Calculated properties

YGaSe3 (space group No. 160), using the YInSe3 cell parameters by DFT (LDA) → calculated band-gap energy 0.00 eV
MgMnNi4Au2N2 (space group I4/mmm), -1% biaxial strain in the (100) plane by DFT (LDA) (remark: not the ground state) → magnetic moment 0.35 μB/atom
Sc2SSeTe (space group No. 11) by vdW-DF2 → hole effective mass (harmonic mean over directions) 0.430 mₑ
SrAgO2 (space group No. 12), [001] axis strained by +2.4%, remaining dimensions unchanged by hybrid DFT (HSE06) → calculated band-gap energy 1.55 eV
Mo2SSe2Te (space group No. 6) by r2SCAN+D3(BJ) (remark: without LO-TO splitting) → highest-frequency Γ mode without LO–TO splitting 403 cm^-1
TiReSSe3 (space group No. 156) by SCAN (remark: doubtful: it includes the strain energy of another functional's geometry) → ΔHf -0.69 eV/atom
Ge2Bi2Te3Se3 (space group Cm) by r2SCAN+D3(BJ) → ρ 6.283 g cm⁻³, average distance from each atom to its closest neighbor 2.557 Å, lattice parameter along the a axis 7.101 Å, length of lattice vector b 12.28 Å, cell parameter along the c axis 7.175 Å, cell angle beta (conventional cell) 91.40 deg
Sc3Pd2Zn (space group No. 123) by TM → DOS near EF (about ±0.2 eV) 0.608 states/eV per atom